DFT results

When tetrakis(dimethylamido)hafnium adsorbed on a full inhibitor layer of trimethoxy(propyl)silane (bound by Si(nPr)(OMe)3 + H* → SiC5H13O2* + CH4O; 2.8 per nm²), less one molecule per cell, on amorphous SiO2 with 4.1 OH per nm² (1.45 nm² cell) is calculated with transition-state theory on optB88-vdW//r2SCAN+rVV10 (remark: not checked against measurements; one patch of a glass that a learned potential made; the slab has a lower form; with estimated vibrations), the Arrhenius activation energy of molecular desorption (250 °C) is 1.13 eV, the log10 of the rate constant of molecular desorption in s⁻¹ (150 °C) is 5.6, the log10 of the rate constant of molecular desorption in s⁻¹ (250 °C) is 8.2 and the log10 of the rate constant of molecular desorption in s⁻¹ (350 °C) is 10.0.